## B_Si in the film at the a-Ti0.50Si0.50/Si interface (sample 1, site 5, neighbors: 5 Ti, 3 Si)
PET-MAD (a learned potential, unrelaxed) results
segregation energy E_seg from the bulk: -0.248 eV